Within r2SCAN+rVV10, Ba2Pd5Bi3 (Ibam) is found to have a principal EFG component V<sub>zz</sub> at the Ba site of -1.19 ×10²¹ V/m², a quadrupole asymmetry parameter for barium of 0.81, a magnitude of C<sub>Q</sub>(Ba) of 6.80 MHz and a highest pure quadrupole resonance frequency of barium of 3.75 MHz. AgMo6Se8 (R-3) was studied in r²SCAN, where its principal EFG component V<sub>zz</sub> at the Ag site equals -11.4 ×10²¹ V/m², its quadrupole asymmetry parameter for silver equals 0.00, its principal EFG component V<sub>zz</sub> at the Mo site equals 2.50 ×10²¹ V/m², its quadrupole asymmetry parameter for molybdenum equals 0.23, its magnitude of C<sub>Q</sub>(Mo) equals 1.33 MHz and its highest pure quadrupole resonance frequency of molybdenum equals 0.395 MHz. LaYAl (I4mm) was studied in r²SCAN, where its principal EFG component V<sub>zz</sub> at the Al site equals -1.99 ×10²¹ V/m², its quadrupole asymmetry parameter for aluminum equals 0.00, its magnitude of C<sub>Q</sub>(Al) equals 7.06 MHz and its highest pure quadrupole resonance frequency of aluminum equals 2.12 MHz. monoclinic Mg<sub>4</sub>Pd<sub>2</sub>Ga<sub>3</sub> (C2/m, monoclinic) was studied in r²SCAN, where its principal EFG component V<sub>zz</sub> at the Pd site equals 4.37 ×10²¹ V/m², its quadrupole asymmetry parameter for palladium equals 0.32, its magnitude of C<sub>Q</sub>(Pd) equals 69.7 MHz and its highest pure quadrupole resonance frequency of palladium equals 20.5 MHz. Within r2SCAN+rVV10, orthorhombic BaRhS<sub>2</sub> (Cmcm, orthorhombic) is found to have a principal EFG component V<sub>zz</sub> at the S site of -8.77 ×10²¹ V/m², a quadrupole asymmetry parameter for sulfur of 0.06, a magnitude of C<sub>Q</sub>(S) of 14.7 MHz and a highest pure quadrupole resonance frequency of sulfur of 7.36 MHz. monoclinic RbZn(SO<sub>4</sub>)Cl (P2<sub>1</sub>/c, monoclinic) was studied in r²SCAN, where its principal EFG component V<sub>zz</sub> at the Cl site equals 12.3 ×10²¹ V/m², its quadrupole asymmetry parameter for chlorine equals 0.04, its magnitude of C<sub>Q</sub>(Cl) equals 24.4 MHz and its highest pure quadrupole resonance frequency of chlorine equals 12.2 MHz. tetragonal Y<sub>2</sub>Cu<sub>4</sub>AlGe<sub>3</sub> (P-4m2, tetragonal) was studied in r²SCAN, where its principal EFG component V<sub>zz</sub> at the Y site equals 4.04 ×10²¹ V/m², its quadrupole asymmetry parameter for yttrium equals 0.71, its principal EFG component V<sub>zz</sub> at the Al site equals -2.69 ×10²¹ V/m², its quadrupole asymmetry parameter for aluminum equals 0.00, its magnitude of C<sub>Q</sub>(Al) equals 9.55 MHz and its highest pure quadrupole resonance frequency of aluminum equals 2.86 MHz. Within r2SCAN+rVV10, monoclinic Rb<sub>3</sub>Ce<sub>2</sub>MgSe<sub>6</sub> (C2/m, monoclinic) is found to have a principal EFG component V<sub>zz</sub> at the Mg site of 0.09 ×10²¹ V/m², a quadrupole asymmetry parameter for magnesium of 0.17, a magnitude of C<sub>Q</sub>(Mg) of 0.434 MHz and a highest pure quadrupole resonance frequency of magnesium of 0.129 MHz. monoclinic TaPd<sub>6</sub>Ag<sub>3</sub> (P2<sub>1</sub>/m, monoclinic) was studied in r²SCAN, where its principal EFG component V<sub>zz</sub> at the Ta site equals 4.07 ×10²¹ V/m², its quadrupole asymmetry parameter for tantalum equals 0.15, its magnitude of C<sub>Q</sub>(Ta) equals 312 MHz and its highest pure quadrupole resonance frequency of tantalum equals 66.6 MHz. Within r²SCAN, AgMn(SeO4)2 (C2/m) is found to have a principal EFG component V<sub>zz</sub> at the Ag site of -5.09 ×10²¹ V/m², a quadrupole asymmetry parameter for silver of 0.33, a principal EFG component V<sub>zz</sub> at the Mn site of 5.48 ×10²¹ V/m², a quadrupole asymmetry parameter for manganese of 0.13, a magnitude of C<sub>Q</sub>(Mn) of 43.7 MHz and a highest pure quadrupole resonance frequency of manganese of 13.1 MHz. Within r²SCAN, monoclinic AgAuP<sub>3</sub> (C2/m, monoclinic) is found to have a principal EFG component V<sub>zz</sub> at the Ag site of -21.0 ×10²¹ V/m² and a quadrupole asymmetry parameter for silver of 0.09. Within r²SCAN, rhombohedral ScNbNi<sub>2</sub>Sn<sub>2</sub> (R3m, rhombohedral) is found to have a principal EFG component V<sub>zz</sub> at the Sc site of 0.65 ×10²¹ V/m², a quadrupole asymmetry parameter for scandium of 0.00, a magnitude of C<sub>Q</sub>(Sc) of 3.45 MHz, a highest pure quadrupole resonance frequency of scandium of 0.740 MHz, a principal EFG component V<sub>zz</sub> at the Nb site of -2.59 ×10²¹ V/m² and a quadrupole asymmetry parameter for niobium of 0.00. orthorhombic La<sub>4</sub>Au<sub>3</sub>O<sub>4</sub>Cl (Amm2, orthorhombic) was studied in r²SCAN, where its principal EFG component V<sub>zz</sub> at the Cl site equals -0.40 ×10²¹ V/m², its quadrupole asymmetry parameter for chlorine equals 0.19, its magnitude of C<sub>Q</sub>(Cl) equals 0.799 MHz and its highest pure quadrupole resonance frequency of chlorine equals 0.402 MHz. rhombohedral Sc<sub>8</sub>PSe<sub>3</sub>S<sub>3</sub> (R-3m, rhombohedral) was studied in r²SCAN, where its principal EFG component V<sub>zz</sub> at the P site equals -0.24 ×10²¹ V/m², its quadrupole asymmetry parameter for phosphorus equals 0.00, its principal EFG component V<sub>zz</sub> at the Se site equals -2.60 ×10²¹ V/m², its quadrupole asymmetry parameter for selenium equals 0.36, its principal EFG component V<sub>zz</sub> at the S site equals 0.54 ×10²¹ V/m² and its quadrupole asymmetry parameter for sulfur equals 0.25. ZrNbTe4 (P2/m) was studied in r2SCAN+rVV10, where its principal EFG component V<sub>zz</sub> at the Zr site equals -5.95 ×10²¹ V/m², its quadrupole asymmetry parameter for zirconium equals 0.25, its magnitude of C<sub>Q</sub>(Zr) equals 25.3 MHz, its highest pure quadrupole resonance frequency of zirconium equals 7.51 MHz, its principal EFG component V<sub>zz</sub> at the Nb site equals -6.72 ×10²¹ V/m² and its quadrupole asymmetry parameter for niobium equals 0.33. La3Y2NpN6 (C2/m) was studied in r²SCAN, where its principal EFG component V<sub>zz</sub> at the Y site equals 2.79 ×10²¹ V/m² and its quadrupole asymmetry parameter for yttrium equals 0.04. rhombohedral CaRhIr<sub>2</sub>Ga<sub>4</sub> (R-3m, rhombohedral) was studied in r²SCAN, where its principal EFG component V<sub>zz</sub> at the Ca site equals -0.44 ×10²¹ V/m², its quadrupole asymmetry parameter for calcium equals 0.00, its magnitude of C<sub>Q</sub>(Ca) equals 0.433 MHz and its highest pure quadrupole resonance frequency of calcium equals 0.093 MHz. Cs2Pa2Se5 (Cmce) was studied in r2SCAN+rVV10, where its principal EFG component V<sub>zz</sub> at the Cs site equals -8.89 ×10²¹ V/m², its quadrupole asymmetry parameter for cesium equals 0.49, its magnitude of C<sub>Q</sub>(Cs) equals 0.738 MHz and its highest pure quadrupole resonance frequency of cesium equals 0.154 MHz. trigonal BaCa<sub>2</sub>O<sub>3</sub> (P-3m1, trigonal) was studied in r²SCAN, where its principal EFG component V<sub>zz</sub> at the Ba site equals -20.8 ×10²¹ V/m², its quadrupole asymmetry parameter for barium equals 0.00, its magnitude of C<sub>Q</sub>(Ba) equals 119 MHz, its highest pure quadrupole resonance frequency of barium equals 59.3 MHz, its principal EFG component V<sub>zz</sub> at the Ca site equals 1.34 ×10²¹ V/m² and its quadrupole asymmetry parameter for calcium equals 0.00. Within r²SCAN, tetragonal Mg<sub>2</sub>ZrAg<sub>3</sub> (P4/mmm, tetragonal) is found to have a principal EFG component V<sub>zz</sub> at the Mg site of 0.06 ×10²¹ V/m², a quadrupole asymmetry parameter for magnesium of 0.00, a magnitude of C<sub>Q</sub>(Mg) of 0.278 MHz, a highest pure quadrupole resonance frequency of magnesium of 0.083 MHz, a principal EFG component V<sub>zz</sub> at the Zr site of 1.82 ×10²¹ V/m² and a quadrupole asymmetry parameter for zirconium of 0.00. monoclinic TlCeNiSe<sub>3</sub> (P2<sub>1</sub>/m, monoclinic) was studied in r2SCAN+rVV10, where its principal EFG component V<sub>zz</sub> at the Tl site equals 3.91 ×10²¹ V/m², its quadrupole asymmetry parameter for thallium equals 0.59, its principal EFG component V<sub>zz</sub> at the Ni site equals 8.64 ×10²¹ V/m², its quadrupole asymmetry parameter for nickel equals 0.08, its magnitude of C<sub>Q</sub>(Ni) equals 33.9 MHz and its highest pure quadrupole resonance frequency of nickel equals 16.9 MHz. tetragonal In<sub>2</sub>AsSe (P4/mmm, tetragonal) was studied in r²SCAN, where its principal EFG component V<sub>zz</sub> at the As site equals 3.66 ×10²¹ V/m², its quadrupole asymmetry parameter for arsenic equals 0.00, its magnitude of C<sub>Q</sub>(As) equals 27.5 MHz, its highest pure quadrupole resonance frequency of arsenic equals 13.8 MHz, its principal EFG component V<sub>zz</sub> at the Se site equals -1.96 ×10²¹ V/m² and its quadrupole asymmetry parameter for selenium equals 0.00. antiperovskite Y<sub>3</sub>AlC was studied in r²SCAN, where its principal EFG component V<sub>zz</sub> at the Y site equals -22.4 ×10²¹ V/m², its quadrupole asymmetry parameter for yttrium equals 0.00, its principal EFG component V<sub>zz</sub> at the Al site equals 0.00 ×10²¹ V/m² and its principal EFG component V<sub>zz</sub> at the C site equals 0.00 ×10²¹ V/m². Y2Zn3Si (Pmc21) was studied in r²SCAN, where its principal EFG component V<sub>zz</sub> at the Si site equals -0.73 ×10²¹ V/m² and its quadrupole asymmetry parameter for silicon equals 0.76. trigonal CsY(SO<sub>4</sub>)<sub>2</sub> (P-3, trigonal) was studied in r²SCAN, where its principal EFG component V<sub>zz</sub> at the Cs site equals 5.26 ×10²¹ V/m², its quadrupole asymmetry parameter for cesium equals 0.00, its magnitude of C<sub>Q</sub>(Cs) equals 0.436 MHz, its highest pure quadrupole resonance frequency of cesium equals 0.093 MHz, its principal EFG component V<sub>zz</sub> at the Y site equals -1.49 ×10²¹ V/m² and its quadrupole asymmetry parameter for yttrium equals 0.00. Within r²SCAN, monoclinic Mg<sub>8</sub>PtAg<sub>2</sub> (C2/m, monoclinic) is found to have a principal EFG component V<sub>zz</sub> at the Ag site of 3.20 ×10²¹ V/m² and a quadrupole asymmetry parameter for silver of 0.37. monoclinic Ba<sub>2</sub>Ru<sub>2</sub>Ge<sub>2</sub>C (C2/m, monoclinic) was studied in r²SCAN, where its principal EFG component V<sub>zz</sub> at the C site equals -3.56 ×10²¹ V/m² and its quadrupole asymmetry parameter for carbon equals 0.21. Within r²SCAN, orthorhombic Mg<sub>5</sub>Pd<sub>2</sub>Sn<sub>2</sub> (Cmce, orthorhombic) is found to have a principal EFG component V<sub>zz</sub> at the Pd site of 5.45 ×10²¹ V/m², a quadrupole asymmetry parameter for palladium of 0.20, a magnitude of C<sub>Q</sub>(Pd) of 87.0 MHz, a highest pure quadrupole resonance frequency of palladium of 25.9 MHz, a principal EFG component V<sub>zz</sub> at the Sn site of -15.1 ×10²¹ V/m² and a quadrupole asymmetry parameter for tin of 0.31. triclinic C<sub>26</sub>H<sub>22</sub>N<sub>4</sub>O<sub>10</sub>Zn<sub>2</sub> (P-1, triclinic) was studied in r2SCAN+rVV10, where its principal EFG component V<sub>zz</sub> at the Zn site equals -5.06 ×10²¹ V/m², its quadrupole asymmetry parameter for zinc equals 0.33, its magnitude of C<sub>Q</sub>(Zn) equals 14.9 MHz and its highest pure quadrupole resonance frequency of zinc equals 4.39 MHz. Within r²SCAN, orthorhombic Pd<sub>2</sub>RhGe (Fmmm, orthorhombic) is found to have a principal EFG component V<sub>zz</sub> at the Rh site of 3.83 ×10²¹ V/m², a quadrupole asymmetry parameter for rhodium of 0.97, a principal EFG component V<sub>zz</sub> at the Ge site of -7.86 ×10²¹ V/m², a quadrupole asymmetry parameter for germanium of 0.54, a magnitude of C<sub>Q</sub>(Ge) of 37.2 MHz and a highest pure quadrupole resonance frequency of germanium of 6.06 MHz. rhombohedral Mn<sub>3</sub>FeTe<sub>6</sub> (R3, rhombohedral) was studied in r²SCAN, where its principal EFG component V<sub>zz</sub> at the Fe site equals 2.41 ×10²¹ V/m² and its quadrupole asymmetry parameter for iron equals 0.00. Within r²SCAN, orthorhombic Ag<sub>2</sub>V<sub>3</sub>SbS<sub>6</sub> (Amm2, orthorhombic) is found to have a principal EFG component V<sub>zz</sub> at the Ag site of -5.46 ×10²¹ V/m², a quadrupole asymmetry parameter for silver of 0.71, a principal EFG component V<sub>zz</sub> at the Sb site of 46.8 ×10²¹ V/m², a quadrupole asymmetry parameter for antimony of 0.01, a magnitude of C<sub>Q</sub>(Sb) of 614 MHz and a highest pure quadrupole resonance frequency of antimony of 184 MHz.